ZrS2I2, arsenic incorporated on the sulfur sublattice (site 2 of 2) in a sheet, site fraction 1/12
functional: HSE06
substitution energy: 1.47 eV

hexagonal La2O3, europium incorporated on the lanthanum sublattice, site fraction 1/18
functional: PBEsol
substitution energy: 1.43 eV

ScVO4 [C2/c], silver incorporated on the vanadium sublattice, site fraction 1/4
functional: HSE06
remark: doubtful: two programs disagree under PBEsol
substitution energy: 13.05 eV

GaAl3As4 [R3m], Sn substituting for Al (site 4 of 6), 1 in 18
functional: r2SCAN+rVV10
substitution energy: 2.12 eV

MoAl12 [Im-3], beryllium incorporated on the aluminum sublattice, site fraction 1/48
functional: SevenNet-0 (machine-learned potential)
substitution energy: 0.57 eV

In4Ga4Se7Te [P1], zinc incorporated on the indium sublattice (site 1 of 4), site fraction 1/8
functional: PET-OMAD-S+D3(BJ) (machine-learned potential)
substitution energy: 0.37 eV

theta-TaN, arsenic incorporated on the nitrogen sublattice, site fraction 1/18
functional: OFR2
remark: doubtful: it includes the strain energy of another functional's geometry
substitution energy: 5.33 eV

TiIrCuAl [F-43m], cobalt incorporated on the iridium sublattice, site fraction 1/8
functional: HSE06
remark: doubtful: it includes the strain energy of another functional's geometry
substitution energy: 2.12 eV

Ni3ZnO7 [R-3], nitrogen incorporated on the oxygen sublattice (next to 3 Ni), site fraction 1/28
functional: r2SCAN
substitution energy: 3.59 eV

Al2MnWO8 [Cmmm], gallium incorporated on the aluminum sublattice, site fraction 1/4
functional: r2SCAN
substitution energy: 3.12 eV

Au5Sn [R32], lead incorporated on the gold sublattice (next to 9 Au and 3 Sn), site fraction 1/20
functional: PET-MAD-S 1.6 (machine-learned potential)
substitution energy: 0.33 eV

Ba3BiO [Pm-3m], indium incorporated on the bismuth sublattice, site fraction 1/8
functional: r2SCAN+SOC
remark: doubtful
substitution energy: 0.68 eV

K2SrBe2F8 [R-3m], gallium incorporated on the beryllium sublattice, site fraction 1/8
functional: r2SCAN
substitution energy: 5.37 eV

LaPd2Ge [Pnma], copper incorporated on the palladium sublattice, site fraction 1/16
functional: HSE06
remark: doubtful: it includes the strain energy of another functional's geometry
substitution energy: 1.27 eV

karrooite (MgTi2O5) [Cmcm], calcium incorporated on the titanium sublattice, site fraction 1/12
functional: HSE06
remark: doubtful: it includes the strain energy of another functional's geometry
substitution energy: 7.54 eV

Ba2OTe [P4/nmm], phosphorus incorporated on the oxygen sublattice, site fraction 1/8
functional: r2SCAN
substitution energy: 5.86 eV

Sb2AsS2 [C2/m], silicon incorporated on the arsenic sublattice, site fraction 1/6
functional: LDA
substitution energy: 0.92 eV

PtPdAl [Pnma], silicon incorporated on the aluminum sublattice, site fraction 1/8
functional: HSE06
substitution energy: 0.73 eV

L12 MnPt3 [Pm-3m], tantalum incorporated on the manganese sublattice, site fraction 1/8
functional: r2SCAN
remark: doubtful
substitution energy: -1.50 eV

Ba2AgZn3In4 [C222], gallium incorporated on the indium sublattice (site 2 of 3), site fraction 1/12
functional: PET-MAD-S 1.6 (machine-learned potential)
substitution energy: 0.23 eV

TaCuAl6 [P4/mmm], zinc incorporated on the copper sublattice, site fraction 1/4
functional: MACE-MPA-0 (machine-learned potential)
substitution energy: 0.54 eV

SnGe4Si7 [Cm], indium incorporated on the germanium sublattice (site 3 of 4), site fraction 1/12
functional: rev-vdW-DF2
remark: doubtful: it includes the strain energy of another functional's geometry
substitution energy: 0.95 eV

Ti4InBiN2 [P-6m2], phosphorus incorporated on the nitrogen sublattice, site fraction 1/8
functional: SevenNet-0 (machine-learned potential)
substitution energy: 1.58 eV

In2GaAl3Sb6 [Pm], silicon incorporated on the antimony sublattice (site 4 of 6), site fraction 1/24
functional: r2SCAN+rVV10
remark: doubtful
substitution energy: 1.08 eV

Ge3Si [Pmma], lead incorporated on the germanium sublattice (site 3 of 3), site fraction 1/24
functional: r2SCAN+SOC
remark: doubtful: it includes the strain energy of another functional's geometry
substitution energy: 1.05 eV

Zr7P4 [P-1], sulfur incorporated on the phosphorus sublattice (site 4 of 4), site fraction 1/16
functional: MACE-MPA-0 (machine-learned potential)
substitution energy: 0.25 eV

Ta4CoP [I422], Te substituting for P, 1 in 4
functional: r2SCAN+SOC
substitution energy: 3.62 eV

D022 TaPd3 [I4/mmm], rhodium incorporated on the tantalum sublattice, site fraction 1/9
functional: r2SCAN
substitution energy: 1.83 eV

orthorhombic perovskite KNbO3, tin incorporated on the niobium sublattice, site fraction 1/8
functional: r2SCAN+D3(BJ)
substitution energy: 6.01 eV

Nb5Se4 [I4/m], Co substituting for Nb (12-fold site), 1 in 15
functional: LDA
remark: doubtful: it includes the strain energy of another functional's geometry
substitution energy: 0.91 eV

V6SnGe [Pm-3], antimony incorporated on the tin sublattice, site fraction 1/4
functional: MACE-MPA-0 (machine-learned potential)
substitution energy: -0.28 eV

chalcopyrite AgAlS2 [I-42d], Hf substituting for Ag, 1 in 8
functional: PBEsol
substitution energy: 1.99 eV